formula, space group, system, theory, remark, electron band mass [m_0], experiment
c-BP, -, -, PBE+D4, -, 0.31, "electron mass 0.67 m_e (zincblende, 300 K)"
GaB2N2P, I-4m2, on the lattice of AlB2N2P, AM05, -, 0.40, -
orthorhombic MgZnSSe, #25, +2.4% (010) biaxial strain, DFT-PBE, -, 0.17, -
rock-salt RbI, -, P = 2 GPa, DFT-PBE, -, 0.31, "RbI (Fm-3m) at ambient pressure: electron mass 0.72 m_e (polaron mass, low temperature, cyclotron resonance)"
zinc-blende SiGe, #216, +1% (001) biaxial strain, DFT-PBE, -, 0.28, -
tetragonal GaAl2P2As, #119, -, DFT-PBE, doubtful, 0.36, -
monoclinic GaAl2PSb2, #8, -, DFT-PBE, -, 0.22, -
rhombohedral MgInAlO4 (magnesium indium aluminum oxide), #160, -, RPBE, -, 0.30, -
trigonal BeCdSSe, #156, -0.75% (0001) biaxial strain, revPBE, -, 0.17, -
rhombohedral B2AsSb, #160, -, rSCAN, -, 0.30, -
monoclinic B4PN3, #8, -, DFT-PBEsol, -, 0.43, -
wurtzite AlN, -, +1% (0001) biaxial strain, DFT-PBE, -, 0.29, -